Computed values

| Compound | Space group | Case | Functional | Remark | Result |
|---|---|---|---|---|---|
| TiSi2 | Fddd | substitutional Pt impurity at the Si site (Pt_Si), chemical-potential range limited by precipitation of the pure elements or by vacancies forming spontaneously, without other compounds as competing phases | optB86b-vdW on r2SCAN geometries | not checked against measurements | dissolution energy of Pt from bulk Pt (Ti-rich) -0.14 eV; dissolution energy of Pt from bulk Pt (Si-rich) 0.68 eV |
| beta-Si3N4 | - | substitutional P impurity at the N site (P_N), charge +1, spin 1/2, on the N site with 3 Si at a mean 1.73 Å, about C3h symmetry, nucleus: N with 3 Si at 1.76 Å, 2.78 Å from the atom with the most spin, mean of 2 alike | HSE06 hybrid DFT | this charge is never the stable one | net p-electron spin within the atom's projector augmented-wave sphere 0.077 electrons |
| α-quartz SiO2 | P3221 | Zr on Si's site next to a vacancy of Si, charge -1, spin 1/2, about C1 symmetry, nucleus: Si with 4 O at 1.61 to 1.62 Å, 4.15 Å from the atom with the most spin | HSE06 hybrid DFT | the isotropic part lacks core polarization | ²⁹Si isotropic hyperfine coupling constant -0.65 MHz; b(²⁹Si) (A∥ = a + 2b) -0.26 MHz |
| gaseous Te(CF3)2 | - | name: bis(trifluoromethyl)tellurium | ωB97X-D3(BJ) | - | E_ZPE 0.765 eV |
| amorphous InGaZnO4 | - | O atom (bonded to 1 In and 2 Ga; 3.58 Å from the defect) at an O vacancy (charge +2; the missing O was bonded to 1 In, 1 Ga and 2 Zn; nearest metals Ga at 2.0 Å, Zn at 2.1 Å, Zn at 2.2 Å, In at 2.4 Å and Ga at 3.5 Å) | HSE06 on r2SCAN geometries | such values missed their lab check; a learned potential made the glass | ¹⁷O QCC (C_Q) 5.35 MHz |
| Si dangling bond (three O back bonds) near the SiO2/Si(001) interface (model 2) | - | 2.6 Å into the amorphous SiO2 from interface 1, total charge 0, reaction: Si• + H2O → Si-OH + H | r2SCAN+rVV10 | one path at one site in one model; not checked against measurements | Ea,fwd 0.99 eV; reverse energy barrier 1.40 eV; reaction energy -0.41 eV |
| the gas-phase dissociative ionization e⁻ + SnF4(PMe3) → SnF3(PMe3) + F⁺ + 2 e⁻ | - | - | ωB97M-V//ωB97X-D3(BJ) | not checked against measurements | thermodynamic energy threshold E_thr at 0 K 22.30 eV |
| the reaction Ru(tmm)(CO)3* → Ru(CO)3* + tmm* on Ru(0001) precovered with 7.5 H per nm² | - | 1.59 nm² cell, tmm: trimethylenemethane | harmonic transition-state theory on optB88-vdW//rev-vdW-DF2 | the same calculation in rev-vdW-DF2 missed its lab check on clean surfaces' barriers; an adsorbed state may be short-lived; DFT didn't follow the whole path; may be too fast, as any rise to the separated fragments isn't counted | decadic logarithm of the forward rate coefficient in s⁻¹ at 200 °C 7.8; decadic logarithm of the forward rate coefficient in s⁻¹ at 300 °C 8.6; decadic logarithm of the forward rate coefficient in s⁻¹ at 400 °C 9.1 |
| gaseous SbFCl⁻ | - | singlet, anion of: chlorofluoroantimony | ωB97X-D3(BJ) | a ground state's spin is unsure | Hirshfeld partial charge on antimony -0.27 e; Hirshfeld partial charge on fluorine -0.35 e; Hirshfeld partial charge on chlorine -0.38 e |
| beta-Ga2O3 | C2/m | interstitial N, charge 0, spin 1/2, about C1 symmetry, nucleus: O with 3 Ga at 1.83 to 1.95 Å, 2.74 Å from the atom with the most spin | DD-PBE0 on HSE06 geometries | - | isotropic part of the ¹⁷O hyperfine tensor -8.37 MHz; axial component of the ¹⁷O hyperfine tensor, (A∥ − A_iso)/2 -2.18 MHz; oxygen-17 quadrupole coupling constant (QCC) 6.64 MHz; Voronoi spin population of the atom 0.012 electrons |
| rupture of the Si–N linkage of Si(NH2)2F-NHSiH3, a molecular model of silicon nitride, by HF together with H3PO4 in aqueous medium | - | microsolvated by 3 additional H2O, c(preassociated etchant) = 1 mol/L, associative path | r2SCAN-D4/SMD//B3LYP-D4 | this method missed its lab check; probably overstates the barrier, as another protonated group would leave first; ωB97M-V's Si-N barriers are far below those from measured etch rates | largest free energy barrier at 25 °C measured from the reactants or any preceding minimum 35.4 kJ/mol; log₁₀(k_TST/s⁻¹) per bond (25 °C, [preassociated etchant] = 1 M) 6.6 |
| the Ni vacancy on Si-terminated fluorite NiSi2(311) | - | ideal cut, lowest-energy termination | RPBE | not checked against measurements; its lowest form is Si vacancy plus Si on Ni's site; which defect holds an off-stoichiometry is unsure; a lower form of the defect may exist; may depend on the cell's size; this ideal face wouldn't be stable in equilibrium | effective formation energy at 300 °C relative to the stoichiometric bulk crystal -0.29 eV |
| isolated neutral Kr–W atom pair | - | lowest-energy electronic solution found, classical scattering integral over the repulsive part of the pair potential, energy as ECM | scalar-relativistic MP2 | not checked against measurements | cross section for momentum transfer at an energy of 100 eV 5.06 Å²; cross section for momentum transfer at an energy of 300 eV 3.21 Å²; cross section for momentum transfer at an energy of 1000 eV 1.80 Å² |
| zircon-type HfSiO4 | - | Ru at an interstitial site (Ru_i) | r2SCAN with HSE06 band edges | a lower state may be missing | upper limit of the stable charge-state range 4 e |
| reaction Al(C2H5)(acac)* → Al(acac)* + C2H5* on Al-terminated θ-CuAl2(001) | - | acac: acetylacetonate | RPBE//rev-vdW-DF2 | this method puts whole depositions too far uphill; the surface itself rearranges | reaction energy for separately adsorbed reactants and products 0.88 eV |
| the reaction MoH2Cp2* → MoH2(cyclo[CCHCHCHCH])(Cp)* + H* on Si-terminated hexagonal MoSi2(10-11) | - | - | optB88-vdW//rev-vdW-DF2 | this method puts whole depositions too far uphill | reaction energy for separately adsorbed reactants and products -1.26 eV |
| amorphous oxide with a metal composition of In:Ga:Zn = 1:3:6 | - | Zn atom (bonded to 3 O and 1 H; to 4 O without the defect; 1.82 Å from the defect) at an O vacancy holding one H (charge +1; as H on metal; the missing O was bonded to 1 In, 2 Ga and 1 Zn; nearest metals Ga at 1.8 Å, Zn at 1.9 Å, In at 2.6 Å, Ga at 2.9 Å and Ga at 3.3 Å) | r2SCAN meta-GGA | not checked against measurements; a learned potential made the glass; includes a lasting rearrangement of the glass; without the cell's charged background, about 0.2 eV higher per unit of positive charge; with the core hole its sign may differ | initial-state Zn 1s core-level shift (CLS) from the mean Zn binding energy in the defect-free film 0.69 eV; initial-state chemical shift of the Zn 1s XPS binding energy from the same atom's defect-free value 0.58 eV |
| polar Pca2₁ HfO2 containing Cr on 12.5% of cation sites together with compensating O-site vacancies on 3.12% of O sites | - | unstressed, disorder represented by a single Hf28Cr4O62 quasirandom cell | HSE06 hybrid DFT | not checked against measurements | Hill average of the bulk modulus, KH 207 GPa; arithmetic mean of the Voigt and Reuss shear moduli 98 GPa |
| Ag 6-atom cluster on dimerized Si(100)-(2×1) carrying a single H on every dimer atom | - | lowest-energy geometry found, no chemical reaction with the support | rev-vdW-DF2 | the same calculation in r2SCAN+rVV10 missed its lab check; rests on an intact structure that is metastable against reacting with the surface | binding energy per atom relative to isolated adatoms (positive = bound) 0.67 eV; single-atom removal energy, referenced to an isolated adatom on the surface 1.00 eV; energy per atom relative to the bulk metal 1.10 eV; Eb = (E_slab + n E_atom − E_cluster/slab)/n 1.66 eV; dissociation energy into adsorbed 4-atom and 2-atom clusters 0.90 eV; dissociation energy into adsorbed 3-atom and 3-atom clusters 1.48 eV |
| gaseous IrCl(PF3)2 | - | name: chlorobis(trifluorophosphine)iridium | ωB97X-D3(BJ) | - | E_ZPE 0.654 eV |
| amorphous TiO2 with 4.1 OH per nm² | - | reaction [C2H5O]* + Hf(NMe2)4 → NMe2* + [C2H5O]Hf(NMe2)3 (Hf(NMe2)4 = tetrakis(dimethylamido)hafnium) at a full inhibitor layer of ethanol (bound by EtOH + OH* → C2H5O* + H2O; 4.1 per nm²), 1.46 nm² cell, gas at 10 Pa | transition-state theory on r2SCAN+rVV10 | not checked against measurements; no saddle was found; one patch of a glass that a learned potential made; the adsorbed product is only the whole precursor, with a bridging ligand; the products lie above the transition state; with estimated vibrations | base-10 logarithm of the per-site net rate in s⁻¹ at 150 °C, assuming no competing reactions 3.6; base-10 logarithm of the per-site net rate in s⁻¹ at 250 °C, assuming no competing reactions 3.8; base-10 logarithm of the per-site net rate in s⁻¹ at 350 °C, assuming no competing reactions 3.7 |
| 4H-SiC | - | substitutional Co impurity at the Si site (Co_Si), most stable geometry for each charge state | HSEsol | the spin is unsure; not checked against measurements | P_min (q = -1, EF at VBM), lowest principal value of the elastic dipole tensor Pij (P > 0 for expansion) 2.7 eV; second-largest principal value of the elastic dipole tensor Pij at q = -1 with the Fermi level at the valence band edge (positive sign for expansion) 4.4 eV; maximum eigenvalue of the elastic dipole tensor Pij for q = -1 and EF = E_VBM (positive = expansive) 8.1 eV |
| gaseous BH2OCH(CH2N(CH3)2)(CH3) | - | - | ωB97X-D3(BJ) | - | permanent dipole moment 5.29 D |
| CCHCHC adsorbed on W(110) | - | - | rev-vdW-DF2 | - | Bader charge on the adsorbate (net) -1.97 e; change in work function due to adsorption of one adsorbate per 1.14 nm² -0.25 eV; highest harmonic vibrational frequency of the adsorbate 3036 1/cm |
| amorphous oxide with a metal composition of In:Ga:Zn = 1:2:1 | - | O atom (bonded to 2 Ga and 1 Zn; 2.82 Å from the defect) at interstitial H (charge -1; as H on metal; nearest metals Ga at 1.6 Å, Zn at 2.1 Å, Ga at 2.7 Å, Ga at 3.1 Å and Ga at 3.2 Å) | HSE06 on r2SCAN geometries | such values missed their lab check; a learned potential made the glass; usually not the lowest form at this charge; includes a lasting rearrangement of the glass | ¹⁷O QCC (C_Q) 4.73 MHz |
| the aqueous cleavage of the As-O bond of As(OH)2-OAs(OH)2 (a cluster model of the native oxide of a III-V compound of As) by H2O2 (keeping its O-O bond) | - | 3 further explicit waters, etchant at 1 mol/L, an alternative to the lowest path found, associative path | PBE0-D3(BJ)/SMD//B3LYP-D4 | this method missed its lab check | largest free energy barrier at 25 °C measured from the reactants or any preceding minimum 96.6 kJ/mol |
| bare W(110) versus methylated amorphous SiO2 (a model of SiOCH), with 2.8 Si-CH3 and 1.4 OH per nm² | - | initial uptake of bis(ethylcyclopentadienyl)ruthenium after the inhibitor acetylacetone (enol) (100 Pa; a full layer wherever it stays), p_precursor = 10 Pa | transition-state theory on optB88-vdW//r2SCAN+rVV10 (no better than guessing on published processes) | r2SCAN+rVV10 missed its lab check on sticking probabilities; first steps on ideal surfaces, not a film's selectivity; one patch of a glass that a learned potential made; the limits are for a further step that takes 1 s or no time; the slab may have a lower form; this approach missed its lab check on selectivity; uptake on SiOCH may be too high; uptake on W(110) may be too high | lower limit of log10 of the uptake-rate ratio W(110)/SiOCH at 150 °C -2.5; maximum log10 ratio of uptake rates, W(110) over SiOCH, at 150 °C (upper bound) 1.2 |
| zinc-blende AlAs | F-43m | substitutional Fe impurity at the Al site (Fe_Al), neutral charge state, spin moment 5 μB, defect density 1×10²⁰ cm⁻³ | HSE06 (partly with r2SCAN force constants) + T-matrix and Boltzmann transport | the same calculation in r2SCAN missed its lab check; leaves out scattering by the defect's spin or reorientation | average phonon-defect scattering rate at 0.5 THz due to the mass difference only 0.0024 ns⁻¹; average phonon-defect scattering rate at 1 THz due to the mass difference only 0.045 ns⁻¹; average phonon-defect scattering rate at 1.5 THz due to the mass difference only 0.31 ns⁻¹; average phonon-defect scattering rate at 2 THz due to the mass difference only 1.8 ns⁻¹; average phonon-defect scattering rate at 3 THz due to the mass difference only 13 ns⁻¹; average phonon-defect scattering rate at 4 THz due to the mass difference only 7.7 ns⁻¹ |
| gas-phase DEA reaction NbF4Cl + e⁻ → NbF3Cl + F⁻ | - | - | B2GP-PLYP-D3(BJ)//ωB97X-D3(BJ) | not checked against measurements | thermodynamic energy threshold E_thr at 0 K 1.78 eV |
| the reaction SiH2I* → SiHI* + H* on Si-terminated IrSi(011) (axes b < a < c) | - | - | r2SCAN+rVV10//rev-vdW-DF2 | not checked against measurements | reaction energy for separately adsorbed reactants and products -0.35 eV |
| ordered In0.75Al0.25As | P-43m | substitutional P impurity at the In site (P_In), ordered phase of the alloy | DD-RSH-CAM | - | FWHM at room temperature of the luminescence from hole capture by a centre of charge +1 0.27 eV |
| an isolated pair of neutral C and Tl atoms | - | lowest electronic state found, relative to the separate atoms | scalar-relativistic r2SCAN | not checked against measurements; lacks spin-orbit coupling, which matters here | pair interaction energy at an interatomic distance of 0.8 Å 153.3 eV; pair interaction energy at an interatomic distance of 0.9 Å 93.85 eV; pair interaction energy at an interatomic distance of 1 Å 58.45 eV; pair interaction energy at an interatomic distance of 1.1 Å 36.50 eV; pair interaction energy at an interatomic distance of 1.2 Å 22.52 eV; pair interaction energy at an interatomic distance of 1.3 Å 13.49 eV |